Task: estimate the DFT (LDA) result for ZrO$_2$:Ga (Pca2₁, 6.25% cation-site substitution, 1.56% of O sites vacant for charge balance) (0 GPa, Zr$_{30}$Ga$_2$O$_{63}$ quasirandom supercell, single configuration, single domain, 1-axis on the long axis, 3-axis on the polarization vector as defined from cubic fluorite) (remark: not checked against measurements).
Answer: C11 346 GPa, C22 390 GPa, C33 390 GPa, C23 137 GPa, C13 118 GPa and C12 148 GPa

Q: What does r2SCAN-D4//ωB97X-D3(BJ) give for the electron-attachment-induced cleavage of vapor-phase RhHCl into neutral RhH and the atomic chlorine anion (remark: not checked against measurements)?
A: The thermodynamic threshold (T = 0 K) is -0.27 eV.